Simulation summary

formula, system, method, remark, result
bare m-HfO2(-111) surface, "ordered monolayer of the thiol C4H10S (R-SH → RS* + H*, R = butyl, H* on a surface anion)", BEEF-vdW on rev-vdW-DF2 geometries, "this kind of calculation missed its lab check; at one density or more, protons moved, so the layer isn't quite the equation's product", most favorable packing density by energy per molecule (2.29 or 4.58) 2.29 molecules/nm²
clean W(110) single-crystal surface, "ordered monolayer of the thiol C12H23F3S (R-SH → RS* + ½ H2, R = 12,12,12-trifluorododecyl)", r2SCAN+rVV10 on rev-vdW-DF2 geometries, this kind of calculation missed its lab check, "most favourable monolayer density in terms of energy per molecule (of 3.54, 4.04 and 4.72) 3.54 molecules/nm²"
"silanol-terminated alpha-quartz SiO2(0001) (9.7 OH nm⁻², all geminal)", "ordered monolayer of the silanetriol C8H20O3Si (O-H* + R-Si(OH)3 → O-Si(OH)2R* + H2O, R = octyl)", rev-vdW-DF2, this kind of calculation missed its lab check; the silanes aren't cross-linked, most favorable packing density by energy per molecule (3.25 or 4.87) 3.25 molecules/nm²
(0001)-oriented α-Al2O3 with a hydroxylated surface (15.3 bridging OH sites/nm²), "ordered monolayer of the silanetriol C12H12O3Si (O-H* + R-Si(OH)3 → O-Si(OH)2R* + H2O, R = biphenyl-4-yl)", optB88-vdW on rev-vdW-DF2 geometries, this kind of calculation missed its lab check; the silanes aren't cross-linked, most favorable packing density by energy per molecule (3.41 or 5.11) 3.41 molecules/nm²
bare Ru(0001), "ordered monolayer of the thiol C4H10S (R-SH → RS* + ½ H2, R = butyl)", optB88-vdW on rev-vdW-DF2 geometries, this kind of calculation missed its lab check, "most favourable monolayer density in terms of energy per molecule (of 3.97, 4.54 and 5.29) 3.97 molecules/nm²"
Si(111) surface whose outermost atoms are each bonded to one terminal H, "ordered monolayer of the alkene C12H7F17 (Si-H* + R-CH=CH2 → Si-CH2CH2R*, R = 1H,1H,2H,2H-perfluorodecyl)", BEEF-vdW on rev-vdW-DF2 geometries, this kind of calculation missed its lab check, "most favourable monolayer density in terms of energy per molecule (of 2.23, 2.61 and 3.13) 3.13 molecules/nm²"
bare Mo(110), "ordered monolayer of the phosphonic acid C10H6F17O3P (R-PO(OH)2 → RPO3* + H2, R = 1H,1H,2H,2H-perfluorodecyl)", rev-vdW-DF2, this kind of calculation missed its lab check, "most favourable monolayer density in terms of energy per molecule (of 2.38, 2.86 and 3.58) 3.58 molecules/nm²"
bare Cu2O(111), "ordered monolayer of the carboxylic acid C7H6O2 (R-COOH → RCOO* + H*, R = phenyl, H* on a surface anion)", BEEF-vdW on rev-vdW-DF2 geometries, "this kind of calculation missed its lab check; a non-stoichiometric surface may be more stable; at one density or more, not every molecule is bonded to the surface; at one density or more, protons moved, so the layer isn't quite the equation's product; at one density or more, includes a rearrangement of the surface", most favorable packing density by energy per molecule (3.23 or 4.84) 3.23 molecules/nm²
clean Cu(111) single-crystal surface, "ordered monolayer of the carboxylic acid C12H25NO2 (R-COOH → RCOO* + ½ H2, R = 11-aminoundecyl)", optB88-vdW on rev-vdW-DF2 geometries, this kind of calculation missed its lab check, "most favourable monolayer density in terms of energy per molecule (of 3.64, 4.55 and 5.21) 4.55 molecules/nm²"
bare anatase TiO2(101), "ordered monolayer of the phosphonic acid C4H11O3P (R-PO(OH)2 → RPO3H* + H*, R = butyl, H* on a surface anion)", r2SCAN+rVV10 on rev-vdW-DF2 geometries, "this kind of calculation missed its lab check; at one density or more, protons moved, so the layer isn't quite the equation's product", "most favourable monolayer density in terms of energy per molecule (of 2.58, 3.45 and 5.17) 2.58 molecules/nm²"
clean TiN(100) surface, "ordered monolayer of the alkyne C6H10 (R-C≡CH → RCC* + ½ H2, R = butyl)", rev-vdW-DF2, this kind of calculation missed its lab check, "most favourable monolayer density in terms of energy per molecule (of 3.2, 3.74 and 4.48) 3.20 molecules/nm²"
bare m-WO3(001) surface, "ordered monolayer of the amine C8H19N (R-NH2 → RNH2*, R = octyl)", optB88-vdW on rev-vdW-DF2 geometries, this kind of calculation missed its lab check, most favorable packing density by energy per molecule (1.84 or 3.69) 3.69 molecules/nm²
bare Ta(110), "ordered monolayer of the carboxylic acid C19H38O2 (R-COOH → RCOO* + ½ H2, R = octadecyl)", BEEF-vdW on rev-vdW-DF2 geometries, "this kind of calculation missed its lab check; at one density or more, a carboxylate has bent over, and binds through its carbon too", "most favourable monolayer density in terms of energy per molecule (of 3.72, 4.35 and 5.21) 4.35 molecules/nm²"
clean Au(111) single-crystal surface, "ordered monolayer of the carboxylic acid C13H26O2 (R-COOH → RCOO* + ½ H2, R = dodecyl)", r2SCAN+rVV10 on rev-vdW-DF2 geometries, this kind of calculation missed its lab check; without the herringbone reconstruction, "most favourable monolayer density in terms of energy per molecule (of 3.92, 4.58 and 5.49) 5.49 molecules/nm²"
clean Pt(111) single-crystal surface, "ordered monolayer of the thiol C18H38S (R-SH → RS* + ½ H2, R = octadecyl)", optB88-vdW on rev-vdW-DF2 geometries, this kind of calculation missed its lab check, "most favourable monolayer density in terms of energy per molecule (of 3.75, 4.28 and 5) 3.75 molecules/nm²"